Calculated properties

the reaction CH3F* → CH3* + F* on Mo/N-terminated β-Mo2N(001) / rev-vdW-DF2 / C-F separation at the saddle point for the dissociating bond 1.56 Å / transition-state imaginary-mode wavenumber with immobile slab atoms, sign dropped 475 1/cm / Q_ads^TS (Bader, net) -0.36 e / zero-point energy contribution to the forward activation barrier -0.12 eV